Calculated properties

SrAlGaGe2O8 [#143] by AK13 → calculated band-gap energy 5.25 eV
RbScO2 [#194] by HSE06 (remark: without LO-TO splitting) → highest optical phonon frequency at Γ 611 cm⁻¹
HP-Bi2O3 [#159], (0001) in-plane biaxial strain of +1.6% by evGW@r2SCAN → calculated minimum direct band gap 2.612 eV; vs observed: unstrained Bi2O3 (β, tetragonal, P-421c): band gap = 2.58 eV
BaCaPd2O6 [#38] by r2SCAN+D3(BJ) (remark: doubtful) → CBM effective mass 1.23 m_0
CdRuPdIn [#216] by PET-OMat-S (machine-learned potential) → incompressibility 136 GPa
Ru3HgSiGe [I4/mmm] by PET-OMat-S (machine-learned potential) → volume 14.7 Å³ per atom
TiSe3 [P21/m], +1.2% shear strain between [010] and [100] by GFN1-xTB (tight binding) → N(E) within ~0.2 eV of EF 0.211 states/eV per atom
HfSeTe [#156], (0001) in-plane biaxial strain of +3% by r2SCAN+D3(BJ) (remark: without LO-TO splitting) → highest optical phonon frequency at Γ 191 cm⁻¹